HISS run on Au6ScZr2 (C2/m) finished: calculated Eg = 0.00 eV
HSE06 run on Hf5NbFe4 (P4/mmm), (101) surface, 6.1 Å film finished: calculated Eg = 0.00 eV